According to r2SCAN, Ba2InO3Br (P4/nmm) has an abs(CQ) for Br of 31.5 MHz and a highest NQR transition frequency for Br of 15.7 MHz.